Calculated properties

| Compound | Symmetry | Case | Theory | Work function [eV] |
|---|---|---|---|---|
| WTc₂H(001) surface | Immm, #71 | - | r²SCAN+rVV10 | 4.52 |
| NaAg₂Tl(001) surface | Pmma, #51 | - | DFT (r2SCAN) | 3.40 |
| Co₅Pt₂(112) surface | C2/m, #12 | - | DFT (r2SCAN) | 5.07 |
| Nb₄NiGe(301) surface | I422, #97 | no spin | DFT (r2SCAN) | 3.90 |
| SrLaC₄(010) surface | Imma, #74 | - | DFT (r2SCAN) | 2.22 |
| Ni₂Ge(10-11) surface | P-62m, #189 | no spin | DFT (r2SCAN) | 4.64 |
| Nb₂ReO₃(111) surface | P4/mmm, #123 | - | DFT (r2SCAN) | 4.25 |
| InTaS₂(0001) surface | P-6m2, #187 | - | DFT (r2SCAN) | 3.64 |